crystal & space group & system & method & remark & result \\
\hline
Sn4SSeTe2 & Cmmm & - & PET-OMAD-S (machine-learned potential) & without LO-TO splitting & top optical phonon 150 cm-1 \\
CdCu$_2$SiTe$_4$ & Ama2, No. 40 & sheared by +2.25% between the [100] and [010] axes & hybrid DFT (HSE06) & - & computed band gap 1.24 eV \\
PdCs$_2$IClBr$_2$ & Pm, No. 6 & - & DFT-PBEsol & - & lowest optical phonon at the zone centre (negative if imaginary) 45.02 cm⁻¹ \\
InLa$_2$O$_2$ & I4/mmm, No. 139 & under biaxial strain of +1.6% in the (001) plane & r²SCAN+SOC & - & energy relative to the unstrained cell 3.453 meV/atom; mean in-plane stress, positive in tension 0.914 GPa \\
RbAuTeSe2 & C2/c & - & PET-OMat-S+D3(BJ) (machine-learned potential) & - & bulk modulus 22 GPa \\
PtCoSi & P4/nmm, No. 129 & uniaxial strain ε = -2.25% along [001] & TASK & - & density of states within about 0.2 eV of the Fermi level 0.624 states/eV per atom \\
C$_3$H$_5$NS$_2$ & P-1, No. 2 & - & HSE06+BSE & - & binding energy of the lowest direct exciton 1.652 eV; energy of the lowest bright exciton 3.138 eV \\
NiPdPt$_2$Mn$_2$ & P4mm, No. 99 & - & PBEsol+DMFT & - & largest lasting moment of a d shell in the paramagnet 3.905 μB; largest instantaneous moment of a d shell 4.010 μB \\
double perovskite MoMnBa$_2$O$_6$ & - & - & WC & - & net moment 0.49 μB/atom \\
Fe2Si & P-3m1 & +1.6% uniaxial strain along [0001] & OFR2 & - & net moment 0.67 μB/atom \\
Mg4Sb2N & I4/mmm & - & DFT (r2SCAN) & - & bulk modulus 68 GPa \\
Ru$_2$BC$_3$ & Fmm2, No. 42 & - & DFT-PBEsol & - & elastic Debye temperature 656.1 K \\
ZrWCr4 & Pmma & - & PET-OMat-S (machine-learned potential) & - & shear modulus (Hill average) 58.17 GPa; Young's modulus (Hill average) 160.1 GPa; Poisson's ratio (Hill average) 0.376; longitudinal speed of sound in a polycrystal 5.545 km/s; transverse speed of sound in a polycrystal 2.472 km/s; elastic Debye temperature 344.2 K \\
AlCaNO & Pca2$_1$, No. 29 & - & DFT-PBEsol & - & volume 13.1 Å³/atom \\
VSrF$_6$ & Fm-3m, No. 225 & - & DFT (LDA) & - & density of states within about 0.2 eV of the Fermi level 0.980 states/eV per atom; spin polarisation near the Fermi level 100 %; largest spin moment on one atom 0.755 μB \\
SnGeTe4 & P-42c & - & DFT-PBEsol & - & volume 33.9 Å³/atom \\
rhombohedral AlBiO$_3$ & R3c, No. 161 & under biaxial strain of +0.5% in the (11-20) plane & DFT-PBEsol & - & volume 11.1 Å³/atom \\
Zn$_4$Ag$_5$V & P4/mmm, No. 123 & - & HSEsol & - & density of states within about 0.2 eV of the Fermi level 0.297 states/eV per atom; spin polarisation near the Fermi level 3.01 %; largest spin moment on one atom 2.502 μB \\
MnRuSi & Cm & on the lattice of MnFeSi & DFT-PBEsol & - & density of states within about 0.4 eV of the Fermi level 0.299 states/eV per atom; largest spin moment on one atom 2.072 μB \\
GaCdAg$_6$ & P4/mmm, No. 123 & - & DFT-PBEsol & - & bulk modulus 110 GPa \\
ordered Ta$_{0.5}$Nb$_{0.5}$C & Pm, No. 6 & - & DFT-PBEsol & - & density of states within about 0.4 eV of the Fermi level 0.335 states/eV per atom; energy relative to the P2/m order 0.990 meV/atom \\
Al$_3$RuFe$_2$ & P4/mmm, No. 123 & - & DFT (r2SCAN) & - & density of states within about 0.2 eV of the Fermi level 0.666 states/eV per atom; spin polarisation near the Fermi level -56.93 %; largest spin moment on one atom 2.101 μB \\
AuCaSb & P6$_3$mc, No. 186 & - & DFT-PBEsol & - & computed band gap 0.00 eV \\
AuAg$_5$La$_4$ & Amm2, No. 38 & - & PET-MAD-S 1.6 (machine-learned potential) & - & shear modulus (Hill average) 15.94 GPa; Young's modulus (Hill average) 43.56 GPa; Poisson's ratio (Hill average) 0.367; longitudinal speed of sound in a polycrystal 3.031 km/s; transverse speed of sound in a polycrystal 1.391 km/s; elastic Debye temperature 157.4 K \\